Calculated properties

| Compound | Space group | System | Functional | Remark | Heat of formation [eV/atom] |
|---|---|---|---|---|---|
| Hf3PtS4Te4 | P2/m | - | LDA | doubtful: it includes the strain energy of another functional's geometry | -0.89 |
| BaTiP2 | R-3m | - | PBEsol | - | -0.98 |
| tetragonal Sr<sub>4</sub>Si<sub>3</sub>O<sub>10</sub> | I4/mmm | - | PBEsol | - | -2.94 |
| orthorhombic In<sub>4</sub>AuPdSr<sub>2</sub> | Amm2 | - | PBEsol | - | -0.60 |
| cubic PtIrMnMg | F-43m | - | r2SCAN+rVV10 | not the ground state | -0.54 |
| tetragonal AuCuRb<sub>2</sub>Cl<sub>2</sub>Br<sub>4</sub> | I4/mmm | - | SevenNet-l3i5 (machine-learned potential) | - | -1.02 |
| Ag2Al2S2TeSe | P1 | P1 order with 50% unlike pairs | HSE06 | - | -0.56 |
| cubic AlCo<sub>2</sub>Ge | Fm-3m | - | BEEF-vdW | - | -0.33 |
| tetragonal Ga<sub>4</sub>InIrDy | P4/mmm | - | PBEsol | - | -0.57 |
| rhombohedral InSc<sub>3</sub>O<sub>6</sub> | R3 | - | SCAN | doubtful: it includes the strain energy of another functional's geometry | -3.38 |
| cubic CuPt<sub>7</sub> | Fm-3m | - | HSE06 | doubtful: it includes the strain energy of another functional's geometry | -0.13 |
| orthorhombic TlAlGa<sub>6</sub>La<sub>8</sub> | Fmm2 | - | TM | doubtful: it includes the strain energy of another functional's geometry | -0.56 |
| tetragonal HfGd<sub>3</sub>O | P-4m2 | - | PBEsol | - | -1.11 |
| rhombohedral calcium orthotellurate (Ca<sub>3</sub>TeO<sub>6</sub>) | R-3 | - | PBEsol | - | -2.47 |
| Zr4Hf5Ti3V4 | I4mm | - | PBEsol | - | 0.11 |
| NaSn2Te3 | Immm | - | r2SCAN | - | -0.48 |